Task: estimate the WC result for the (1 0 0) surface of intermetallic TaNbPd (space group P4/nmm, No. 129) (slab thickness = 6.5 Å).
Answer: density of states within about 0.2 eV of the Fermi energy 1.217 states/eV per atom

Task: estimate the HSEsol+SOC result for a (11-20)-oriented film of Sc2SiS (film thickness ~7 Å, {110}-oriented with respect to the parent cubic axes).
Answer: density of states within about 0.2 eV of the Fermi energy 0.331 states/eV per atom

Q: What does optB86b-vdW give for MgAu2Sn (space group Fm-3m)?
A: The density of states within about 0.2 eV of the Fermi energy is 0.287 states/eV per atom and the ⟨v_F⟩ is 11.30 10⁵ m/s.

Task: estimate the N12 result for a nanosheet of ScHCl (space group R-3m, No. 166) (2-layer stack).
Answer: density of states within about 0.2 eV of the Fermi energy 0.222 states/eV per atom

Q: What does HISS give for a (10-10)-oriented film of intermetallic Ca2MgRh3 (film thickness ~10 Å, plane indexed on the ordered lattice, Sr replacing the outermost Ca atoms)?
A: The density of states within about 0.2 eV of the Fermi energy is 0.494 states/eV per atom.

Q: What does DFT (r2SCAN) give for the (001) surface of Hf2Zr2C3 (space group P-1) (11.2 Å film)?
A: The density of states within about 0.2 eV of the Fermi energy is 0.619 states/eV per atom.

Q: What does r2SCAN+SOC give for the (1 0 0) surface of intermetallic BaGa3Al (space group I4mm, No. 107) (slab thickness = 9.1 Å)?
A: The density of states within about 0.2 eV of the Fermi energy is 0.518 states/eV per atom.

Q: What does DFT-LDA give for intermetallic NiCu5 (space group P-3m1, No. 164)?
A: The density of states within about 0.2 eV of the Fermi energy is 0.451 states/eV per atom, the spin polarization around the Fermi energy is -5.81 % and the maximum local spin moment is 0.134 Bohr magnetons.

Task: estimate the optB88-vdW result for lanthanum iridium arsenide (LaIrAs2) (space group R-3m, No. 166) (remark: doubtful).
Answer: density of states within about 0.2 eV of the Fermi energy 0.084 states/eV per atom

Task: estimate the hybrid DFT (HSE06) result for the (0001) surface of ytterbium aluminum germanide (YbAl2Ge2) (space group P-3m1, No. 164) (slab thickness = 13.5 Å) (remark: doubtful).
Answer: density of states within about 0.2 eV of the Fermi energy 0.057 states/eV per atom

Q: What does WC give for the (1 1 0) surface of intermetallic SrPtIn4 (space group Cmcm, No. 63) (slab thickness = 13.2 Å)?
A: The density of states within about 0.2 eV of the Fermi energy is 0.430 states/eV per atom.

Task: estimate the r2SCAN+SOC result for the (110) surface of Nb2WMo6 (space group C2/m) (8.4 Å film).
Answer: density of states within about 0.2 eV of the Fermi energy 0.829 states/eV per atom

Task: estimate the hybrid DFT (HSE06) result for the (10-10) surface of Mg6Ir2Ag (space group P-3m1) (7.9 Å film) (remark: doubtful).
Answer: density of states within about 0.2 eV of the Fermi energy 0.315 states/eV per atom

Q: What does r2SCAN+SOC give for the (1 0 0) surface of intermetallic SrPtGa3 (space group Cmcm, No. 63) (slab thickness = 6.3 Å)?
A: The density of states within about 0.2 eV of the Fermi energy is 0.450 states/eV per atom.

Q: What does WC give for strontium ruthenium germanide (SrRu2Ge2) (space group I4/mmm, No. 139)?
A: The density of states within about 0.2 eV of the Fermi energy is 0.422 states/eV per atom.

Q: What does DFT (PBEsol) give for a (100)-oriented film of cobalt silicide (Co3Si) (approx. thickness 8 Å, Ni instead of the outermost Co)?
A: The density of states within about 0.2 eV of the Fermi energy is 1.200 states/eV per atom, the spin polarization around the Fermi energy is -49.43 % and the maximum local spin moment is 1.138 Bohr magnetons.

Task: estimate the DFT (r2SCAN) result for the (0 1 0) surface of zirconium rhodium arsenide (ZrRhAs) (space group Pnma, No. 62) (slab thickness = 3.9 Å).
Answer: density of states within about 0.2 eV of the Fermi energy 0.702 states/eV per atom

Task: estimate the r2SCAN+rVV10 result for the (1 1 0) surface of V3SiC (space group Cmcm, No. 63) (slab thickness = 5.8 Å).
Answer: density of states within about 0.2 eV of the Fermi energy 0.848 states/eV per atom

Task: estimate the DFT (PBEsol) result for a (001)-oriented film of intermetallic YAl (approx. thickness 11 Å, In instead of the outermost Al).
Answer: density of states within about 0.2 eV of the Fermi energy 0.862 states/eV per atom

Q: What does N12 give for the (100) surface of SrAuZnSi2 (space group I-4m2) (4.3 Å film)?
A: The density of states within about 0.2 eV of the Fermi energy is 0.327 states/eV per atom.

Task: estimate the DFT (PBEsol) result for the (1 1 0) surface of intermetallic CrIrGa2 (space group Fm-3m, No. 225) (slab thickness = 10.7 Å).
Answer: density of states within about 0.2 eV of the Fermi energy 0.433 states/eV per atom, spin polarization around the Fermi energy -5.09 % and maximum local spin moment 3.153 Bohr magnetons

Task: estimate the WC result for a (10-11)-oriented film of magnesium lanthanum arsenide (Mg2LaAs2) (film thickness ~10 Å, plane indexed on the ordered lattice, Bi replacing the outermost As atoms).
Answer: density of states within about 0.2 eV of the Fermi energy 0.541 states/eV per atom

Q: What does r2SCAN+SOC give for the (1 1 0) surface of intermetallic BaLa2Zn3 (space group P4/mmm, No. 123) (slab thickness = 5.3 Å) (remark: doubtful)?
A: The density of states within about 0.2 eV of the Fermi energy is 1.117 states/eV per atom.

Task: estimate the rVV10 result for a nanosheet of MnSeF (space group P3m1, No. 156) (4-layer stack).
Answer: density of states within about 0.2 eV of the Fermi energy 0.363 states/eV per atom, spin polarization around the Fermi energy 99.74 % and maximum local spin moment 3.796 Bohr magnetons